Computed values

Crystal  Symmetry  Functional  ΔHf [eV per atom]
As2 O9 Si3  P6_3/m, no. 176  MACE-MPA-0+D3(BJ) (machine-learned potential)  -2.39